DFT results

Formula  Method  Remark  Bulk static dielectric constant of the film material along the film normal  Electronic contribution to the film material's bulk dielectric constant along the normal
TiO2(101) (P4_2/mnm) deposited on hexagonal Ru(0001)  r2SCAN+rVV10  this method missed its lab check  476  7.46
monoclinic Y2SiO5(20-1) deposited on body-centered cubic Nb(110)  r2SCAN+rVV10  this method missed its lab check  10.8  3.33
rhombohedral Ga2O3(0001) deposited on hexagonal WC(11-20)  r2SCAN+rVV10  this method missed its lab check  17.9  3.95
tetragonal Zr3GeO8(001) deposited on cubic TiC(100)  r2SCAN+rVV10  this method missed its lab check  15.7  4.56
cubic BaF2(111) deposited on face-centered cubic Pt(111)  r2SCAN+rVV10  this method missed its lab check  7.33  2.30
rhombohedral YOF(0001) deposited on cubic TaC(100)  r2SCAN+rVV10  this method missed its lab check  11.3  3.11
Pm-3m BaZrO3(100) on I41/amd Mo2N(001)  r2SCAN+rVV10  this method missed its lab check  50.1  4.51
Pnma YScO3(110) on P63/mmc Ru(10-11)  r2SCAN+rVV10  this method missed its lab check  24.8  4.36
monoclinic HfZrO4(001) deposited on body-centered cubic Ta(100)  r2SCAN+rVV10  this method missed its lab check  19.9  4.82
triclinic HfZrO4(001) deposited on fcc Cu(100)  r2SCAN+rVV10  this method missed its lab check  15.5  4.53
cubic SrF2(111) deposited on graphene  r2SCAN+rVV10  this method missed its lab check  6.49  2.18
tetragonal MgF2(100) deposited on cubic ZrN(100)  r2SCAN+rVV10  this method missed its lab check  5.29  1.96